Simulation summary

Calculations on the orthorhombic Cu2GeTe3(010)/tetragonal La2Pd2O5(100) interface with r2SCAN+rVV10 with HSE06 band edges (remark: this method failed a lab check: a barrier's change between two metals on one substrate) yield an electron Schottky barrier of 1.21 eV and a hole Schottky barrier of 1.65 eV.